{"compound": "Ni3P2", "space_group": "C2/m, no. 12", "system": "(100) facet, terminated by half a layer of Ni over P", "method": "r2SCAN meta-GGA", "mean tensile surface stress (τ11 + τ22)/2 [N/m]": -0.8}